DFT results

[r2SCAN] orthorhombic Bi5O7I: formation energy = -1.3 eV per atom
[r2SCAN] monoclinic LaN2 (space group C2/c): formation energy = -1.0 eV per atom
[r2SCAN] HfRhSi (space group Pnma): formation energy = -1.1 eV per atom
[r2SCAN] cubic Laves phase dysprosium dialuminide: formation energy = -0.6 eV per atom
[r2SCAN] tetragonal Sn2Cu4Sr (space group I4/mcm): formation energy = -0.2 eV per atom
[r²SCAN+rVV10] GeSeS (space group P21/c): formation energy = -0.3 eV per atom
[r²SCAN+rVV10] orthorhombic La3Sb2Te (space group Immm): formation energy = -1.7 eV per atom
[r2SCAN] HgGeN2 (space group Pna21): formation energy = 0.3 eV per atom
[r2SCAN] cubic Al5Sc3O12 (space group Ia-3d): formation energy = -3.5 eV per atom
[r2SCAN] monoclinic TaTi2C (space group C2/m): formation energy = -0.5 eV per atom
[r2SCAN] Zn4O3Te (space group I-42m): formation energy = -1.1 eV per atom
[rev-vdW-DF2] tetragonal CuHf (space group P4/nmm): formation energy = -0.2 eV per atom